- bare θ-TaN(0001), ending in Ta, surface Ta atom (bonded to H and 3 N; level with the adsorbate-free surface's top heavy atom; one of 2 alike) beside reacted hexafluoroacetylacetone (enol) (split into C5HF6O2 (on Ta) and H (on Ta)), adsorbed at a surface density of 1.12 × 10¹⁴ per cm²: PBEsol ΔSCF on r2SCAN+rVV10 geometries (remark: its lab check passed, but had no case like this; the surface is metastable, as it has a lower form; its calibration, in a metal, may not carry over; other products may be lower) Ta 4f7/2 BE (vs. E$_{F}$, one-point calibration to experiment) 22.73 eV
- bare Ta(110) slab, surface Ta atom (bonded to H and 10 Ta, and to O of the adsorbate; 0.1 Å above the adsorbate-free surface's top heavy atom) beside reacted iPrOH (split into C3H7O (on Ta) and H (on Ta)), adsorbed at a surface density of 0.81 × 10¹⁴ per cm²: r2SCAN ΔSCF on r2SCAN+rVV10 geometries (remark: other products may be lower) Ta 4f7/2 BE (vs. E$_{F}$, one-point calibration to experiment) 22.25 eV, Ta 4f7/2 core-level shift with respect to the substrate line 0.69 eV, Ta 4f7/2 CLS in the initial-state approximation, relative to the substrate peak 0.76 eV, final-state component of the Ta 4f7/2 CLS (referenced to the substrate line) -0.07 eV